crystal, space group, theory, result
FrSrAt3, Cmcm, r²SCAN+rVV10, formation energy -1.64 eV/atom
HfTiSbAs, P-3m1, r²SCAN, bulk modulus 115 GPa
LiCuCoF6, P42nm, r²SCAN+U shifted to the HSE06 gap, refractive index at 589 nm (across c) 1.93; refractive index at 589 nm (along c) 1.73
MnBrCl, C2/m, r²SCAN+U+rVV10, mean Bader charge (Mn) 1.40 e; mean Bader charge (Br) -0.67 e; mean Bader charge (Cl) -0.73 e
PdCu2AgAu, C2/m, r²SCAN, field gradient Vzz (Pd) -1.35 ×10²¹ V/m²; field gradient's asymmetry (Pd) 0.48; quadrupole coupling size (Pd) 21.5 MHz; highest NQR line (Pd) 6.19 MHz; field gradient Vzz (Ag) 1.47 ×10²¹ V/m²; field gradient's asymmetry (Ag) 0.47
KPaSb2, R-3m, r²SCAN+rVV10, volume 35.5 Å³/atom
Zr4CN, I41md, r²SCAN, field gradient Vzz (C) 0.62 ×10²¹ V/m²; field gradient's asymmetry (C) 0.06; field gradient Vzz (N) -0.43 ×10²¹ V/m²; field gradient's asymmetry (N) 0.29; quadrupole coupling size (N) 0.214 MHz; highest NQR line (N) 0.176 MHz
K6IBr3Cl2, C2/m, r²SCAN+rVV10 shifted to the HSE06 gap, onset of direct absorption at 1 per μm 5.54 eV; calculated onset above band gap 0.15 eV; onset of direct absorption at 10 per μm 6.53 eV; direct absorption at 589 nm 0.00 per μm; efficiency of an ideal solar cell 0.5 μm thick by direct absorption 0.0 %